First-principles data

Q: What does vdW-DF3-opt1 give for a Sn dopant on an Al site (site 1 of 2) in Al2NbTi in I-4m2 (1 in 18) (remark: doubtful: it includes the strain energy of another functional's geometry)?
A: The substitution energy is 0.31 eV.

Q: What does BEEF-vdW give for MnI4 in P-1?
A: The largest spin moment on one atom is 3.230 μB.

Task: estimate the DFT-LDA result for a neutral interstitial F atom in IrMgRbCl6 in P312 (27-atom cell, from the pure elements) (remark: doubtful: it includes the strain energy of another functional's geometry).
Answer: formation energy -1.81 eV

Q: What does r2SCAN meta-GGA give for a 2D slab of TiHf2Se4Te2?
A: The work function is 5.13 eV.

Task: estimate the r2SCAN meta-GGA result for a neutral Ta monovacancy (site 7 of 7) in NbTa7C4 in P3m1 (48-atom cell).
Answer: mean outward shift of the defect site's first shell of neighbours 0.062 Å and largest shift of a host atom 0.081 Å

Q: What does r²SCAN+D3(BJ) give for Cu2STe in P4mm?
A: The formation energy is -0.14 eV per atom.

Task: estimate the optB86b-vdW result for the (110) surface of PtGaGe in F-43m (8.4 Å film) (remark: doubtful: it includes the strain energy of another functional's geometry).
Answer: surface energy 1.14 J/m²

Task: estimate the PET-OMat-S (machine-learned potential) result for CoNiCu3 in I4mm.
Answer: formation energy 0.04 eV per atom

Task: estimate the r²SCAN+D3(BJ) result for SiGeSb2Se6 in R3.
Answer: formation energy -0.33 eV per atom

Task: estimate the GGA-PBEsol result for a Mg dopant on an Al site in γ-AlTi in P4/mmm (12.5% Mg).
Answer: density of states within about 0.4 eV of the Fermi level 0.940 states/eV per atom

Task: estimate the HSE06 hybrid DFT result for the (010) surface of Pb4SnS3Se2 in Imm2 (11.9 Å film).
Answer: calculated band gap 1.59 eV

Task: estimate the SevenNet-0 (machine-learned potential) result for a C dopant on an O site in ZrScBa2O6 in Fm-3m (1 in 18).
Answer: substitution energy 2.77 eV

Task: estimate the r²SCAN+rVV10 result for BiRuPb2O6(001) in P21/c (8.3 Å film) (remark: not the ground state).
Answer: ionization potential 4.53 eV

Task: estimate the HISS result for the (010) surface of Cs2AgCuO4 in Amm2 (7.8 Å film).
Answer: calculated smallest direct gap 3.579 eV

Task: estimate the HSE06 hybrid DFT result for Ni6Rh6Ir2WMo in I-42m (remark: doubtful: the cell isn't fully relaxed).
Answer: calculated band gap 0.00 eV

Task: estimate the GGA-PBEsol result for a neutral Pd monovacancy (site 3 of 3) in CuAu2Pd5 in Pbam (32-atom cell, from the pure elements).
Answer: formation energy 1.32 eV

Task: estimate the r2SCAN meta-GGA result for GaPd14V in P4/mmm.
Answer: lattice constant a 5.523 Å and lattice constant c 7.705 Å

Q: What does rVV10 give for FeYF6 in C2/m?
A: The net magnetic moment is 0.62 μB per atom.

Q: What does DFT-LDA give for a neutral interstitial H atom in YCa6Se8 in Fm-3m (30-atom cell)?
A: The density of states within about 0.4 eV of the Fermi level is 0.288 states/eV per atom.

Q: What does PBEsol+DMFT give for Al3Mn4Ta(110) in P4/mmm (6.3 Å film)?
A: The largest lasting moment of a d shell in the paramagnet is 3.360 μB and the largest instantaneous moment of a d shell is 3.531 μB.

Task: estimate the GGA-PBEsol result for GaCuMn(11-20) in P-6m2 (10.2 Å film).
Answer: density of states within about 0.2 eV of the Fermi level 0.659 states/eV per atom, spin polarisation near the Fermi level -40.44 % and largest spin moment on one atom 3.398 μB

Task: estimate the HSE06 hybrid DFT result for a film, in (110) orientation, of PtFeSc2 (about 11 Å thick, with Cu for the outermost Fe) (remark: doubtful).
Answer: density of states within about 0.2 eV of the Fermi level 0.297 states/eV per atom

Q: What does r2SCAN meta-GGA give for SnFe2Sr3O9 in P-3 (remark: doubtful)?
A: The spin polarisation near the Fermi level is 81.13 %.

Task: estimate the SOGGA result for Zr2Sr2Sb2OF2(100) in I4/mmm (8.6 Å film).
Answer: density of states within about 0.2 eV of the Fermi level 0.357 states/eV per atom